Simulation summary

hexagonal La2O3 [P-3m1, #164], point defect Y_La, charge -1, spin 1/2, about Cs symmetry, nucleus: La with 7 O at 2.37 to 2.86 Å, with the most spin; r2SCAN on HSE06 geometries (remark: hardly checked against measurements for such a metal; the defect's images may have set the spin's place; the orbital term is left out, and may be large; the isotropic part lacks core polarization); isotropic hyperfine constant a_iso of ¹³⁹La -4.30 MHz; ¹³⁹La dipolar hyperfine term A_dip (A∥ = A_iso + 2A_dip) 4.73 MHz